Crystal & Space group & Case & Theory & Remark & Result \\
\hline
4H-silicon carbide & - & phosphorus at an interstitial site (Pᵢ), 4H polytype, charge +1, no free-carrier scattering, averaged over directions & r2SCAN + T-matrix and Boltzmann transport & this method missed its lab check on dopants that give free carriers; the defect's scattering is probably a little low & defect concentration for a 10% reduction in lattice thermal conductivity at room temperature 2.5e+18 per cm³; defect concentration for a 50% reduction in lattice thermal conductivity at room temperature 4.1e+19 per cm³ \\
diamond cubic silicon & - & arsenic at a substitutional site (AsSi), charge +1, no free-carrier scattering & PBEsol (partly with r2SCAN force constants) + T-matrix and Boltzmann transport & the same calculation in r2SCAN missed its lab check on dopants that give free carriers & defect concentration for a 10% reduction in lattice thermal conductivity at room temperature 1.2e+19 per cm³; defect concentration for a 50% reduction in lattice thermal conductivity at room temperature 2.5e+20 per cm³ \\
ZB gallium arsenide & - & palladium-on-gallium substitution (PdGa), charge -1, no free-carrier scattering & HSE06 (partly with r2SCAN force constants) + T-matrix and Boltzmann transport & the same calculation in r2SCAN missed its lab check on dopants that give free carriers; the defect's scattering is probably a little low; rough, as its electronic state depends on the k-points; rough, as an atom is too loosely held to be harmonic; the force constants are rough & defect concentration for a 10% reduction in lattice thermal conductivity at room temperature 4.9e+18 per cm³; defect concentration for a 50% reduction in lattice thermal conductivity at room temperature 7.2e+19 per cm³ \\
wurtzite AlN & P63mc & Zr on Al's site, charge +1, no free-carrier scattering, averaged over directions & r2SCAN + T-matrix and Boltzmann transport & this method missed its lab check on dopants that give free carriers; the defect's scattering is probably a little low & defect concentration for a 10% reduction in lattice thermal conductivity at room temperature 3.1e+18 per cm³; defect concentration for a 50% reduction in lattice thermal conductivity at room temperature 5.9e+19 per cm³ \\
C (carbon) & Fd3̄m, cubic & antimony at a substitutional site (SbC), charge +1, no free-carrier scattering & PBEsol (partly with r2SCAN force constants) + T-matrix and Boltzmann transport & the same calculation in r2SCAN missed its lab check on dopants that give free carriers; from a small supercell, whose images affect the defect strongly & defect concentration for a 10% reduction in lattice thermal conductivity at room temperature 1.1e+18 per cm³; defect concentration for a 50% reduction in lattice thermal conductivity at room temperature 1.8e+19 per cm³ \\
ZB indium phosphide & - & hydrogen-on-phosphorus substitution (HP), charge +2, H relaxed off the site, no free-carrier scattering & HSE06 (partly with r2SCAN force constants) + T-matrix and Boltzmann transport & the same calculation in r2SCAN missed its lab check on dopants that give free carriers; the defect's scattering is probably a little low & defect concentration for a 10% reduction in lattice thermal conductivity at room temperature 4.5e+17 per cm³; defect concentration for a 50% reduction in lattice thermal conductivity at room temperature 1e+19 per cm³ \\
α-alumina & - & phosphorus-on-aluminum substitution (PAl), charge +2, no free-carrier scattering, averaged over directions & r2SCAN + T-matrix and Boltzmann transport & this method missed its lab check on dopants that give free carriers; the defect's scattering is probably a little low & defect concentration for a 10% reduction in lattice thermal conductivity at room temperature 8.8e+19 per cm³ \\
ZnInGaO₄ (indium gallium zinc oxide) & R3m, rhombohedral & erbium-on-zinc substitution (ErZn), ordered model, charge +1, no free-carrier scattering, averaged over directions & HSE06 (partly with r2SCAN force constants) + T-matrix and Boltzmann transport & the same calculation in r2SCAN missed its lab check on dopants that give free carriers; the defect's scattering is probably a little low; the real, disordered material conducts heat much less well & defect concentration for a 10% reduction in lattice thermal conductivity at room temperature 2.1e+19 per cm³; defect concentration for a 50% reduction in lattice thermal conductivity at room temperature 5.4e+20 per cm³ \\